First-principles data

r2SCAN+D3(BJ) gives neutral V_O (4-fold site) in ZnCdGeO4 (Cmcm) (28-atom supercell, referenced to the pure elements) an E_form of 3.9 eV. DFT (PBEsol) predicts that the (110) surface of HfGe (Cmcm) (10.4 Å film) has a WF of 3.1 eV. hybrid DFT (HSE06) gives neutral V_Sb (next to 4 Ga) in AlGaSb2 (P-4m2) (48 atoms/cell) a calculated widest DOS gap near the Fermi level EF of 0.349 eV and a calculated energy gap between occupied and unoccupied states of 0.000 eV. DFT (r2SCAN) gives NiHfP (P63/mmc) a density of states within about 0.2 eV of the Fermi energy of 0.466 states/eV per atom. SevenNet-l3i5 (machine-learned potential) predicts that Ga2PdSc3 (P4/mmm) has a Hill shear modulus of 12.42 GPa, a Young's modulus E in the Hill approximation of 35.43 GPa, an elastic constant C11 of 90.75 GPa, an elastic constant C12 of 74.00 GPa, an elastic constant C13 of 75.50 GPa and an elastic constant C33 of 84.53 GPa. BEEF-vdW predicts that the (0 1 0) face of barytocalcite CaBaC2O6 (7.8 Å thin film) has an EA of 2.3 eV. HISS gives neutral V_B in Rh7Ba3B2 (C2/m) (36 atoms/cell) a density of states within about 0.4 eV of the Fermi energy of 0.438 states/eV per atom. hybrid DFT (HSE06) gives the (010) surface of Ti6VRh5 (Cmmm) (6.4 Å film) a calculated band gap of 0.0 eV. DFT (LDA) predicts that Al_Mn in MnCuTlSe2 (I-4m2) (sublattice concentration 1/5) (remark: not the ground state; doubtful: it includes the strain energy of another functional's geometry) has a substitution energy E_sub of -1.5 eV. DFT (PBEsol) gives S_Se (site 2 of 2) in Y6Ge2SbSe3 (P-1) (sublattice concentration 1/12) a density of states within about 0.4 eV of the Fermi energy of 0.246 states/eV per atom. DFT (PBEsol) predicts that neutral V_Ag in AgLaMgSi2 (I-4m2) (25 atoms/cell) has a density of states within about 0.4 eV of the Fermi energy of 0.405 states/eV per atom. MACE-MPA-0 (machine-learned potential) predicts that the (1 1 0) face of IrNdP (I41md) (4.3 Å thin film) has a specific surface energy of 1.2 J m-2. DFT (PBEsol) predicts that a neutral B vacancy in Al3BP2As2 (Pmm2) (72-atom cell) (remark: doubtful) has a total spin magnetic moment of the cell of 0.197 μ_B and a largest local spin magnetic moment μ_spin of 0.017 μ_B. TM gives neutral V_O in TlSbO3 (R-3) (30-atom supercell, referenced to the pure elements) (remark: doubtful: it includes the strain energy of another functional's geometry) an E_form of 3.8 eV. DFT (r2SCAN) gives the (11-20) face of AlHf4C2Se (P-6m2) (8.3 Å thin film) a WF of 3.4 eV. hybrid DFT (HSE06) gives the (10-11) face of SnTi2O6 (P-31m) (12.4 Å thin film) a mean nearest-neighbour distance of 1.880 Å, a geometric slab thickness excluding atomic radii of 11.67 Å and a closest atom–atom distance of 1.761 Å.